Calculated properties

| compound | symmetry | functional | calculated band gap [eV] |
|---|---|---|---|
| Cs2I6Th | Fm-3m | HSE03 | 3.80 |